DFT results

r2SCAN meta-GGA gives Al7 Ga1 S14 Sr2 (P1, no. 1) a V/N of 24.4 Å³ per atom.